Calculated properties

| Formula | System | Theory | Remark | C_Q(⁶⁷Zn) [MHz] |
|---|---|---|---|---|
| glassy InGaZnO4 | Zn atom (bonded to 4 O; 3.91 Å from the defect) at an O vacancy holding one H (charge -1; as H on metal; the missing O was bonded to 3 In and 1 Ga; nearest metals In at 1.6 Å, In at 1.8 Å, In at 2.2 Å, Zn at 3.5 Å and Ga at 3.6 Å) | LAK on r2SCAN geometries | such values missed their lab check; a learned potential made the glass; metals trap two of the electrons, and in HSE06 such forms are almost never as stable as charge +1 | 35.3 |